Computed values

crystal  case  functional  result
gaseous MoOI3  -  PBE0-D3(BJ)  Mo-I bond length (central atom to ligand) 2.593 Å; Mo-O bond length (central atom to ligand) 1.641 Å; IAO partial charge of the central Mo atom 1.03 e; partial atomic charge of the central Mo by Bader partitioning 1.73 e
saddle point for the gas-phase MoO$_2$I$_2$ + N$_2$H$_4$ → MoO$_2$(NH$_2$NH)I + HI protonolysis reaction  step 1 of the 2-step path with 2S+1 = 1  ωB97X-D3(BJ)  Mo–I distance (bond broken in the reaction) 4.12 Å; Mayer bond order (MBO) of the Mo–I bond cleaved during the reaction 0.06; H–N distance (bond broken in the reaction) 1.07 Å; Mayer bond order (MBO) of the H–N bond cleaved during the reaction 0.78; Mo-N internuclear distance for the bond formed in going from reactants to products 2.11 Å; Mo–N Mayer BO (bond made in the reaction) 1.09
gas-phase silylation TS for MoI$_4$ + SiH$_4$ → Mo(SiH$_3$)I$_3$ + HI  triplet pathway  ωB97X-D3(BJ)  breaking molybdenum–iodine bond distance 2.96 Å; Mayer bond order (MBO) of the Mo–I bond being broken 0.50; breaking hydrogen–silicon bond distance 2.31 Å; Mayer bond order (MBO) of the H–Si bond being broken 0.06; r_Mo–Si (forming bond) 2.54 Å; Mo–Si Mayer bond order (forming bond) 0.93
intermediate in the gas-phase formation of MoO2ClI and AlCl2I from MoO2I2 and AlCl3 via ligand exchange  singlet, with both the old and the new bonds  ωB97X-D3(BJ)  Mo–I distance (bond broken in the reaction) 2.74 Å; Mayer bond order (MBO) of the Mo–I bond cleaved during the reaction 0.78; Al–Cl distance (bond broken in the reaction) 2.20 Å; Mayer bond order (MBO) of the Al–Cl bond cleaved during the reaction 0.80; Mo-Cl internuclear distance for the bond formed in going from reactants to products 2.64 Å; Mo–Cl Mayer BO (bond made in the reaction) 0.48
product-side complex on the gas-phase ligand-exchange pathway from MoO$_2$I$_2$ + Al(CH$_3$)$_3$ to MoO$_2$(CH$_3$)I + Al(CH$_3$)$_2$I  in the singlet electronic state  ωB97X-D3(BJ)  Mo–I distance (bond broken in the reaction) 2.80 Å; Mayer bond order (MBO) of the Mo–I bond cleaved during the reaction 0.83; Al–C distance (bond broken in the reaction) 4.45 Å; Mayer bond order (MBO) of the Al–C bond cleaved during the reaction 0.00; Mo-C internuclear distance for the bond formed in going from reactants to products 2.11 Å; Mo–C Mayer BO (bond made in the reaction) 1.11
the transition state of the gas-phase abstraction MoI4 + H → MoI3 + HI  quartet path  ωB97X-D3(BJ)  breaking molybdenum–iodine bond distance 2.74 Å; Mayer bond order (MBO) of the Mo–I bond being broken 0.77; r_H–I (forming bond) 1.82 Å; H–I Mayer bond order (forming bond) 0.51
gas-phase protolysis MoH2Cp2 + HI → MoHCp2I + H2  -  ωB97X-D3(BJ)  r_Mo–I (new bond in product 1) 2.78 Å; Mayer bond order of the first product's new molybdenum–iodine bond 0.86; first product's Hirshfeld charge on molybdenum 0.39 e; distance between the two newly bonded H atoms in the second product 0.76 Å; Mayer bond order (MBO) of the H–H bond formed in the second product 1.00
gas-phase protolysis MoH2Cp2 + HI → MoH2CpI + CpH  -  ωB97X-D3(BJ)  r_Mo–I (new bond in product 1) 2.57 Å; Mayer bond order of the first product's new molybdenum–iodine bond 1.07; first product's Hirshfeld charge on molybdenum 0.35 e; new H–C bond length in the second product 1.11 Å; Mayer bond order of the second product's new hydrogen–carbon bond 0.92
transition state of the gas-phase abstraction reaction between MoO$_2$I$_2$ and SiCl$_3$ to give MoO$_2$I and SiCl$_3$I  on the doublet potential energy surface  ωB97X-D3(BJ)  breaking molybdenum–iodine bond distance 2.58 Å; Mayer bond order (MBO) of the Mo–I bond being broken 1.05; r_Si–I (forming bond) 3.03 Å; Si–I Mayer bond order (forming bond) 0.32
the transition state of the gas-phase ligand exchange MoO2I2 + Zn(C2H5)2 → MoO2(C2H5)I + Zn(C2H5)I  singlet path  ωB97X-D3(BJ)  breaking molybdenum–iodine bond distance 2.62 Å; Mayer bond order (MBO) of the Mo–I bond being broken 1.07; breaking zinc–carbon bond distance 2.00 Å; Mayer bond order (MBO) of the Zn–C bond being broken 0.89; r_Mo–C (forming bond) 3.03 Å; Mo–C Mayer bond order (forming bond) 0.15
the transition state of the gas-phase ligand exchange MoO2I2 + SiH3N(CH3)2 → MoO2(N(CH3)2)I + SiH3I  singlet path  ωB97X-D3(BJ)  breaking molybdenum–iodine bond distance 2.99 Å; Mayer bond order (MBO) of the Mo–I bond being broken 0.48; breaking silicon–nitrogen bond distance 2.39 Å; Mayer bond order (MBO) of the Si–N bond being broken 0.24; r_Mo–N (forming bond) 2.02 Å; Mo–N Mayer bond order (forming bond) 0.76
gaseous MoI2⁺  quartet, cation of: molybdenum diiodide  ωB97X-D3(BJ)  Mo–I interatomic distance (central atom to ligand) 2.474 Å; I-Mo-I bond angle 121 °
saddle point for the gas-phase MoO$_2$I$_2$ + CH$_3$OH → MoO$_2$(CH$_3$O)I + HI protonolysis reaction  on the singlet surface  ωB97X-D3(BJ)  breaking molybdenum–iodine bond distance 3.17 Å; Mayer bond order (MBO) of the Mo–I bond being broken 0.42; breaking hydrogen–oxygen bond distance 1.38 Å; Mayer bond order (MBO) of the H–O bond being broken 0.23; r_Mo–O (forming bond) 1.96 Å; Mo–O Mayer bond order (forming bond) 0.66
gas-phase proton-transfer reaction MoO$_2$Cl$_2$ + HI → MoO$_2$ClI + HCl  -  ωB97X-D3(BJ)  r_Mo–I (new bond in product 1) 2.57 Å; Mayer bond order of the first product's new molybdenum–iodine bond 1.12; first product's Hirshfeld charge on molybdenum 0.82 e; new H–Cl bond length in the second product 1.28 Å; Mayer bond order of the second product's new hydrogen–chlorine bond 0.99
product-side complex on the gas-phase ligand-exchange pathway from MoO$_2$I$_2$ + Zn(C$_2$H$_5$)$_2$ to MoO$_2$(C$_2$H$_5$)I + Zn(C$_2$H$_5$)I  in the singlet electronic state  ωB97X-D3(BJ)  Mo–I distance (bond broken in the reaction) 4.08 Å; Mayer bond order (MBO) of the Mo–I bond cleaved during the reaction 0.04; Zn–C distance (bond broken in the reaction) 4.44 Å; Mayer bond order (MBO) of the Zn–C bond cleaved during the reaction 0.00; Mo-C internuclear distance for the bond formed in going from reactants to products 2.07 Å; Mo–C Mayer BO (bond made in the reaction) 1.08
vapor-phase ligand metathesis of MoF$_6$ with AlI$_3$ giving MoF$_5$I and AlFI$_2$  -  ωB97X-D3(BJ)  r_Mo–I (new bond in product 1) 2.58 Å; Mayer bond order of the first product's new molybdenum–iodine bond 1.40; first product's Hirshfeld charge on molybdenum 1.00 e; new Al–F bond length in the second product 1.64 Å; Mayer bond order of the second product's new aluminum–fluorine bond 1.14; Hirshfeld partial charge q(Al) in the second product 0.50 e
the gas-phase protolysis MoCp(CO)2(NO) + HI → MoI(CO)2(NO) + CpH  -  ωB97X-D3(BJ)  r_Mo–I (new bond in product 1) 2.61 Å; Mayer bond order of the first product's new molybdenum–iodine bond 0.98; first product's Hirshfeld charge on molybdenum 0.40 e; new H–C bond length in the second product 1.11 Å; Mayer bond order of the second product's new hydrogen–carbon bond 0.92
gas-phase silylation TS for MoO$_2$I$_2$ + Si$_2$H$_6$ → MoO$_2$(SiH$_3$)I + SiH$_3$I  on the singlet surface  ωB97X-D3(BJ)  breaking molybdenum–iodine bond distance 2.76 Å; Mayer bond order (MBO) of the Mo–I bond being broken 0.75; breaking Si–Si bond length 2.72 Å; Mayer bond index of the cleaving Si–Si bond 0.31; r_Mo–Si (forming bond) 2.52 Å; Mo–Si Mayer bond order (forming bond) 0.82
transition state for gas-phase ligand exchange between MoO$_2$I$_2$ and SiH(CH$_3$)$_3$ to give MoH(O)$_2$I and SiI(CH$_3$)$_3$  on the singlet surface  ωB97X-D3(BJ)  breaking molybdenum–iodine bond distance 2.77 Å; Mayer bond order (MBO) of the Mo–I bond being broken 0.78; breaking silicon–hydrogen bond distance 1.74 Å; Mayer bond order (MBO) of the Si–H bond being broken 0.33; r_Mo–H (forming bond) 1.75 Å; Mo–H Mayer bond order (forming bond) 0.53
vapor-phase SiF$_2$ insertion into a bond of MoO$_2$I$_2$ producing MoO$_2$(SiF$_2$I)I  -  ωB97X-D3(BJ)  Mo–I bond distance (reacting bond, first reactant) 2.57 Å; Mo–I Mayer bond order in the first reactant (reacting bond) 1.12; Hirshfeld partial charge on the Mo atom of the first reactant 0.75 e
intermediate complex in the ligand exchange MoI$_4$ + AlH$_3$ → MoHI$_3$ + AlH$_2$I in the gas phase  triplet, with both the old and the new bonds, off the path  ωB97X-D3(BJ)  Mo–I distance (bond broken in the reaction) 2.64 Å; Mayer bond order (MBO) of the Mo–I bond cleaved during the reaction 0.91; Al–H distance (bond broken in the reaction) 1.67 Å; Mayer bond order (MBO) of the Al–H bond cleaved during the reaction 0.45; Mo-H internuclear distance for the bond formed in going from reactants to products 1.82 Å; Mo–H Mayer BO (bond made in the reaction) 0.44
the gas-phase protolysis MoCl4 + HI → MoCl3I + HCl  -  ωB97X-D3(BJ)  r_Mo–I (new bond in product 1) 2.54 Å; Mayer bond order of the first product's new molybdenum–iodine bond 1.26; first product's Hirshfeld charge on molybdenum 0.54 e; new H–Cl bond length in the second product 1.28 Å; Mayer bond order of the second product's new hydrogen–chlorine bond 0.99